When a free-standing (100) film of 8 cation layers cut from tetragonal (P42/nmc) ZrO2 (indexed on a 3.6 × 3.6 × 5.2 Å cell, bare) is calculated with r2SCAN+rVV10 (remark: not checked against measurements; the film left that phase as it relaxed, and what it became depends on the search), the cation Bader charge averaged over cation layer 1 on both sides (layer 1 = outermost) is 2.62 e, the cation Bader charge averaged over cation layer 2 on both sides (layer 1 = outermost) is 2.64 e, the cation Bader charge averaged over cation layer 3 on both sides (layer 1 = outermost) is 2.66 e and the cation Bader charge averaged over cation layer 4 on both sides (layer 1 = outermost) is 2.67 e.